Calculated properties

Hf2Zr2Co4ZnCd (C2) by HISS+SOC => average DOS within approximately ±0.4 eV of the Fermi level 0.376 states/eV per atom, mixing energy relative to HfZrCo2Zn and HfZrCo2Cd in the Imm2 structure -6.130 meV per atom
antiperovskite InLa3N (Pm-3m, no. 221) by DFT (PBEsol) => average DOS within approximately ±0.4 eV of the Fermi level 0.568 states/eV per atom, G_VRH 45.64 GPa, modulus of elasticity (Hill average) 113.1 GPa, elastic constant C11 143.0 GPa, elastic constant C12 36.73 GPa, elastic constant C44 41.21 GPa
PtPdBa8P2 (C2/m, no. 12) by DFT (PBEsol) => average DOS within approximately ±0.4 eV of the Fermi level 0.758 states/eV per atom, G_VRH 5.00 GPa, modulus of elasticity (Hill average) 13.36 GPa, highest phonon frequency at q = 0 for the cell used in the calculation 208.5 1/cm, mixing energy relative to Ba4PtP and Ba4PdP in the P2/m structure -0.483 meV per atom, ν (Hill average) 0.337
L12 SnNi3 (Pm-3m, no. 221) by DFT (PBEsol) => average DOS within approximately ±0.4 eV of the Fermi level 0.836 states/eV per atom
Zn2WSc3 (P4/mmm, no. 123) by DFT (PBEsol) => average DOS within approximately ±0.4 eV of the Fermi level 1.100 states/eV per atom, highest phonon frequency at q = 0 for the cell used in the calculation 253.7 1/cm
Ga2PN (P4/mmm, no. 123) by GAM => average DOS within approximately ±0.4 eV of the Fermi level 0.424 states/eV per atom
Al6Cu2NbTi3 (R3m, no. 160) by r2SCAN meta-GGA => average DOS within approximately ±0.4 eV of the Fermi level 0.712 states/eV per atom, highest phonon frequency at q = 0 for the cell used in the calculation 544.6 1/cm, mixing energy relative to Nb2CuAl3 and Ti2CuAl3 in the R-3m structure 17.69 meV per atom
In2ScLa5N2 (I4/mmm, no. 139) by HSE06 hybrid DFT => average DOS within approximately ±0.4 eV of the Fermi level 0.400 states/eV per atom, G_VRH 49.37 GPa, modulus of elasticity (Hill average) 121.4 GPa, highest phonon frequency at q = 0 for the cell used in the calculation 415.8 1/cm, ν (Hill average) 0.230, polycrystalline longitudinal elastic wave velocity v_l 4.650 km/s
CoCsS2 (Immm, no. 71) by r2SCAN meta-GGA => average DOS within approximately ±0.4 eV of the Fermi level 0.387 states/eV per atom, spin polarization near the Fermi level 46.46 %, highest spin magnetic moment among all atomic sites 2.521 μ_B
Pb3Si4Ge7 (R3m, no. 160), on the lattice of Sn3Si4Ge7 by r2SCAN+SOC => average DOS within approximately ±0.4 eV of the Fermi level 0.141 states/eV per atom
Mo3Ti (Immm, no. 71) by DFT-LDA => average DOS within approximately ±0.4 eV of the Fermi level 0.799 states/eV per atom
AlCuMg4 (I422, no. 97) by DFT (PBEsol) => average DOS within approximately ±0.4 eV of the Fermi level 0.377 states/eV per atom, highest phonon frequency at q = 0 for the cell used in the calculation 318.0 1/cm